First-principles data

At the GGA-PBEsol level, In<sub>4</sub>N<sub>3</sub>P [#160] shows a reflectance at 589 nm of 25.86 %, a refractive index at 589 nm of 2.951, an extinction coefficient at 589 nm of 0.557, a refractive index at 193 nm of 1.811 and an extinction coefficient at 193 nm of 1.839.
In the lab, NiSi (Pnma) shows a refractive index of 1.167 (at 213.8 nm, polycrystalline film). According to r²SCAN, NiSi [Pmmn] (+3.38% shear strain between [001] and [010]) has a reflectance at 589 nm of 52.23 %, a refractive index at 589 nm of 3.289, an extinction coefficient at 589 nm of 3.024, a refractive index at 193 nm of 1.920 and an extinction coefficient at 193 nm of 2.660.
At the r²SCAN level, B<sub>4</sub>NbZr<sub>2</sub> [#71] shows a reflectance at 589 nm of 52.48 %, a refractive index at 589 nm of 3.378, an extinction coefficient at 589 nm of 3.044, a refractive index at 193 nm of 2.143 and an extinction coefficient at 193 nm of 2.050.
In the lab, Cu3AsS4 (enargite, Pmn21) at ambient pressure shows a refractive index of 2.82 (least principal value). At the GGA-PBEsol level, Cu3AsS4 [I-42m] (at 1.5 GPa) shows a reflectance at 589 nm of 32.26 %, a refractive index at 589 nm of 3.312, an extinction coefficient at 589 nm of 0.981, a refractive index at 193 nm of 2.541 and an extinction coefficient at 193 nm of 1.609.
According to GGA-PBEsol, L12 Pt<sub>3</sub>Ti [#221] has a reflectance at 589 nm of 58.64 %, a refractive index at 589 nm of 5.016, an extinction coefficient at 589 nm of 3.510, a refractive index at 193 nm of 1.266 and an extinction coefficient at 193 nm of 1.762.
At the WC level, ScRhIn5 [P4/mmm] shows a reflectance at 589 nm of 58.77 %, a refractive index at 589 nm of 3.390, an extinction coefficient at 589 nm of 3.690, a refractive index at 193 nm of 0.752 and an extinction coefficient at 193 nm of 2.222.
At the LDA level, SrPd3Cu2 [P6/mmm] shows a reflectance at 589 nm of 60.47 %, a refractive index at 589 nm of 2.699, an extinction coefficient at 589 nm of 3.692, a refractive index at 193 nm of 1.065 and an extinction coefficient at 193 nm of 1.312.
According to r²SCAN-L, CuO<sub>3</sub>Pt [#65] has a reflectance at 589 nm of 35.09 %, a refractive index at 589 nm of 2.979, an extinction coefficient at 589 nm of 1.589, a refractive index at 193 nm of 1.815 and an extinction coefficient at 193 nm of 1.289.
According to HSE06, Cl<sub>6</sub>IrKMg [#149] (cell parameters taken from RbMgIrCl<sub>6</sub>) has a reflectance at 589 nm of 8.418 %, a refractive index at 589 nm of 1.817, an extinction coefficient at 589 nm of 0.000, a refractive index at 193 nm of 2.298 and an extinction coefficient at 193 nm of 1.017.
According to WC, AsCoPd [#129] has a reflectance at 589 nm of 50.46 %, a refractive index at 589 nm of 3.158, an extinction coefficient at 589 nm of 2.865, a refractive index at 193 nm of 1.951 and an extinction coefficient at 193 nm of 1.981.
At the HSE06+BSE level, YAlO2S [P4mm] (-3.6% biaxial strain in the (001) plane, other dimensions held) shows a reflectance at 589 nm of 14.96 % and a refractive index at 589 nm of 2.261.
At the r²SCAN level, AuCs<sub>5</sub>O<sub>2</sub>Se [#123] (cell parameters taken from Cs<sub>5</sub>AuO<sub>2</sub>Te) shows a reflectance at 589 nm of 12.08 %, a refractive index at 589 nm of 2.064, an extinction coefficient at 589 nm of 0.042, a refractive index at 193 nm of 1.384 and an extinction coefficient at 193 nm of 0.842.